When NPr in Fm-3m, #225 (+1% (001) biaxial strain, out-of-plane dimension fixed) is calculated with LDA, the magnetic moment is 0.89 Bohr magnetons per atom. When CoCu3 in Cmmm, #65 (under uniaxial strain of +3% in the [100] direction) is calculated with rSCAN, the magnetic moment is 0.46 Bohr magnetons per atom. When Mn3InC in Pm-3m (spins alternating (111) planes) is calculated with PBEsol, the magnetic moment is 0.00 Bohr magnetons per atom. We ran PBE+rVV10L on hexagonal FeTe in P63/mmc, #194 (under uniaxial strain of +0.5% in the [0001] direction) and found that its magnetic moment is 0.75 Bohr magnetons per atom. When Hg2CuTi-type CoSiTi2 is calculated with PBE, the magnetic moment is 0.75 Bohr magnetons per atom. We ran WC on CoNiPt4Ru2 in R-3m, #166 and found that its magnetic moment is 0.41 Bohr magnetons per atom. We ran PBEsol on LuMnRh2 in Fm-3m, #225 and found that its magnetic moment is 1.08 Bohr magnetons per atom. We ran r²SCAN+rVV10 on O9Pb3Ru2Sn in P4/mmm, #123 and found that its magnetic moment is 0.27 Bohr magnetons per atom.